DFT results

- wurtzite-stannite ZnCu$_2$GeS$_4$, B substituting for Ge, 1 in every 4 substituted: r²SCAN+D3(BJ) ΔE$_{sub}$ 0.25 eV
- α-Sn (Fd-3m), Lu substituting for Sn, 1 in 32: SG4 (remark: doubtful: it includes the strain energy of another functional's geometry) ΔE$_{sub}$ 1.15 eV
- ordered LaSe$_{0.5}$S$_{0.5}$ (P4/mmm, no. 123), P substituting for S, 1 in every 8 substituted: r²SCAN ΔE$_{sub}$ 0.90 eV
- ordered Mg$_{0.375}$Cd$_{0.625}$Te (Pm, no. 6), As substituting for Te (site 4 of 8), 1 in every 16 substituted: HSE (remark: doubtful: it includes the strain energy of another functional's geometry) ΔE$_{sub}$ 2.20 eV
- CuAu$_3$Ba$_2$As$_4$ (C222, no. 21), P substituting for As (site 3 of 3), 1 in every 12 substituted: PET-MAD-S 1.6 (machine-learned potential) ΔE$_{sub}$ -0.08 eV
- FeMoV$_2$ (P4/mmm, no. 123), Ni substituting for Fe, 1 in every 8 substituted: GGA-PBEsol ΔE$_{sub}$ 0.32 eV
- ZnAgYLa (F-43m, no. 216), Au substituting for Ag, 1 in every 8 substituted: PET-OMat-S (machine-learned potential) ΔE$_{sub}$ -1.07 eV
- Sc$_8$As$_3$PSe$_4$ (R-3m, no. 166), B substituting for Se (site 1 of 2), 1 in every 8 substituted: r²SCAN+SOC ΔE$_{sub}$ 3.27 eV
- Zr4AuAs (P4/mcc), Nb substituting for Zr, 1 in 16: r²SCAN+D3(BJ) ΔE$_{sub}$ 0.77 eV
- CsCl-type RuSi, Hf substituting for Ru, 1 in every 16 substituted: r²SCAN ΔE$_{sub}$ 2.76 eV
- Cd$_2$OS (Pnma, no. 62), Hg substituting for Cd (4-fold site), 1 in every 16 substituted: MACE-MPA-0 (machine-learned potential) (remark: doubtful: it relaxed to a cell whose proportions differ from the given one's by over 8%) ΔE$_{sub}$ 1.37 eV
- cubic SnTe, I substituting for Te, 1 in every 16 substituted: HSE (remark: doubtful) ΔE$_{sub}$ 0.61 eV
- ordered Ag$_3$Ga$_{0.5}$Al$_{0.5}$ (P4/mmm, no. 123), Cd substituting for Ag (next to 8 Ag and 4 Ga), 1 in every 24 substituted: r²SCAN+D3(BJ) ΔE$_{sub}$ 0.03 eV
- NbV2 (P63/mmc), Ti substituting for V (6-fold site), 1 in 24: GGA-PBEsol ΔE$_{sub}$ 0.43 eV
- HfNb3WC5 (R3m), Zr substituting for W, 1 in 4: GGA-PBEsol ΔE$_{sub}$ -2.46 eV
- WC-type NbN (P-6m2), Mo substituting for Nb, 1 in 18: HSE ΔE$_{sub}$ 1.59 eV
- CuAl2-type Cr$_2$B, Cl substituting for B, 1 in every 8 substituted: r²SCAN ΔE$_{sub}$ 4.50 eV
- In$_6$YCa (P4/mmm, no. 123), La substituting for Y, 1 in every 4 substituted: vdW-DF-cx (remark: doubtful: it includes the strain energy of another functional's geometry) ΔE$_{sub}$ -0.04 eV
- Ti$_3$Se$_4$ (P6$_3$/m, no. 176), Mo substituting for Ti, 1 in every 12 substituted: r²SCAN+SOC (remark: doubtful: it includes the strain energy of another functional's geometry) ΔE$_{sub}$ 2.09 eV
- AlNb$_2$C MAX phase (P6$_3$/mmc, no. 194), W substituting for Al, 1 in every 8 substituted: HSE (remark: doubtful) ΔE$_{sub}$ 2.34 eV
- Rb$_2$TeO$_2$F$_4$ (I4/m, no. 87), Sr substituting for Rb, 1 in every 8 substituted: GAM ΔE$_{sub}$ -1.12 eV
- LaY2Ni4Zn2 (C2/m), Sc substituting for Y, 1 in 8: r²SCAN+SOC (remark: doubtful: it includes the strain energy of another functional's geometry) ΔE$_{sub}$ 0.02 eV
- ordered AlTe$_{0.5}$Se$_{0.5}$ (P3m1, no. 156), Ge substituting for Al (site 2 of 4), 1 in every 16 substituted: PBEsol+D3(BJ) (remark: doubtful: it includes the strain energy of another functional's geometry) ΔE$_{sub}$ 1.43 eV
- β-WB (Cmcm, no. 63), C substituting for B, 1 in every 14 substituted: SOGGA ΔE$_{sub}$ 2.76 eV